First-principles data

When an O atom (bonded to 1 In, 1 Ga and 1 Zn; 2.79 Å from the defect) at interstitial H (charge -1; as H on metal; nearest metals In at 1.8 Å, In at 2.9 Å, Zn at 3.3 Å, In at 3.4 Å and Zn at 3.5 Å) in amorphous InGaZnO4 of low density (5.24 g/cm³) is calculated with LAK on r²SCAN geometries (remark: such values missed their lab check; a learned potential made the glass; usually not the lowest form at this charge), the ¹⁷O QCC (C_Q) is 5.79 MHz.